Formula  Space group  System  Theory  Result
ZnBa$_2$AsN  P2$_1$/m  -  r2SCAN+rVV10  average vibrational frequency of the barium atoms 90 cm⁻¹; average vibrational frequency of the zinc atoms 161 cm⁻¹; average vibrational frequency of the arsenic atoms 130 cm⁻¹; average vibrational frequency of the nitrogen atoms 339 cm⁻¹
ZnV2O4  I41/a  at 300 K  r2SCAN+U  lattice thermal conductivity along the a axis 26 W/(m K); κ$_L$,b 26 W/(m K); κ$_L$ along c 28 W/(m K)